Computed values

At the hybrid DFT (HSE06) level, PbSnTe₂ (No. 123) shows a computed band gap of 0.3 eV.

At the HISS level, FePt₃ (No. 123) shows a computed band gap of 0.0 eV.

According to hybrid DFT (HSE06), LaPd3B (Pm-3m) (on the lattice of YbPd3B) has a computed band gap of 0.0 eV.

At the MS2 level, CuNbSe₃ (No. 148) shows a computed band gap of 0.0 eV.

According to HSE06+D3, C₁₈H₁₆N₂O₄ (No. 2) (under biaxial strain of -1% in the (100) plane) has a computed band gap of 3.5 eV.

According to hybrid DFT (HSE06), Ta₂W₃Ni (No. 5) (pressurized to 8 GPa) has a computed band gap of 0.0 eV.

According to PBEsol+D3(BJ), Al₄GaNP₄ (No. 44) has a computed band gap of 0.5 eV.

According to hybrid DFT (HSE06), Ta₂RuGe₂ (No. 127) has a computed band gap of 0.0 eV.